DFT results

crystal  symmetry  method  reflectance (450 nm) [%]  reflectance (550 nm) [%]  reflectance (633 nm) [%]  reflectance (650 nm) [%]
La2Ni4PdP3 (lanthanum nickel palladium phosphide)  P-4m2, no. 115  r2SCAN meta-GGA  46  46  49  50